First-principles data

Sc3Co2Ge4 in C2/m by r²SCAN → elastic modulus c11 171 GPa, elastic modulus c12 96.4 GPa, elastic modulus c13 48.3 GPa, elastic modulus c22 198 GPa, elastic modulus c23 53.9 GPa, elastic modulus c33 230 GPa